Calculated properties

orthorhombic TiPt2SiS6 in Cmcm
functional: r²SCAN+rVV10
remark: the magnetic order is undecided
largest atomic moment: 0.24 μB
magnetisation: 0.00 T
size of the spin polarisation at Fermi level: 0.00 %
lead of parallel spins over the best other order: -1 meV per magnetic atom

rhombohedral Ir2TiBa4O12 in R-3m
functional: DFT (r2SCAN)
remark: the magnetic order is undecided
net magnetic moment: 0.0 μB per atom

hexagonal CrMoP2 in P-6m2
functional: DFT (r2SCAN)
largest atomic moment: 2.29 μB
magnetisation: 0.00 T
size of the spin polarisation at Fermi level: 0.00 %
lead of parallel spins over the best other order: -31 meV per magnetic atom

trigonal MoGaYO6 in P-31c
functional: DFT (r2SCAN)
net magnetic moment: 0.0 μB per atom

monoclinic Ni4NaO8 in C2/m
functional: DFT (r2SCAN)
shear modulus: 38 GPa
Young's modulus: 96 GPa

monoclinic Cu2Bi2O5 in C2/m
functional: r²SCAN+rVV10
largest atomic moment: 0.55 μB
magnetisation: 0.00 T
lead of parallel spins over the best other order: -107 meV per magnetic atom

Cs3AuPb2Sn2 in Pmmn
functional: r²SCAN+rVV10
formation energy: -0.4 eV per atom

tetragonal GaRuYSb3 in P4/nmm
functional: r²SCAN+rVV10
density: 7.56 g/cm³
energy above competing phases: 49 meV/atom
cohesive energy: 4.36 eV/atom
states at Fermi level: 0.23 per eV per atom

monoclinic C36N2S5 in C2
functional: hybrid DFT (HSE06)
computed least direct gap: 0.37 eV

monoclinic Cr2Y2S5 in P2/c
functional: r²SCAN+rVV10
largest atomic moment: 3.36 μB
magnetisation: 0.00 T
size of the spin polarisation at Fermi level: 0.00 %
lead of parallel spins over the best other order: -32 meV per magnetic atom

orthorhombic CuBS2 (130) in C222
functional: DFT (r2SCAN)
remark: may be polar
surface energy: 0.4 J/m²

rhombohedral ScAg2YO4 in R-3m
functional: DFT (r2SCAN)
net magnetic moment: 0.0 μB per atom

monoclinic Au2Co2Se5 in P21/m
functional: r²SCAN+rVV10
volume: 20 Å³ per atom

rhombohedral MgAl2C4N8 in R-3m
functional: r²SCAN+rVV10
net magnetic moment: 0.0 μB per atom

rhombohedral SnMgN2 in R-3m
functional: DFT (r2SCAN)
volume: 11 Å³ per atom

orthorhombic ZrSr3Se5 in Pmma
functional: DFT (r2SCAN)
formation energy: -2.1 eV per atom